{"formula": "amorphous SiOCN with 11% H (modelled as Si40O40N18C10H14)", "case": "reaction Si-C + CH3OH → Si-OCH3 + H-C of one molecule with one Si-C bond, at one 1.86 Å bond picked as typical, with the attacked Si bonded to 2 O, 1 N and 1 C, and the leaving C to 2 H and 2 Si at angles of 109°, 110° and 112° to the bond, at the transition state", "xc": "r²SCAN+rVV10", "remark": "the glass is a bond-switching model", "q_Bader(attacked Si) [e]": 3.16, "Bader charge q(C) of the leaving atom [e]": -1.31, "atoms-in-molecules (AIM) net charge of the molecule's oxygen [e]": -1.29, "Bader charge on the transferred H atom [e]": 0.32}